DFT results

Task: estimate the MACE-MPA-0 (machine-learned potential) result for ZrMoSi (P-62m).
Answer: bulk modulus 198 GPa

Task: estimate the SevenNet-l3i5 (machine-learned potential) result for NbNiSi (Imma).
Answer: bulk modulus 229 GPa

Q: What does optB88-vdW give for ReTe2 (P63/mmc)?
A: The bulk modulus is 40 GPa.

Task: estimate the LDA result for half-Heusler HfCoBi.
Answer: bulk modulus 149 GPa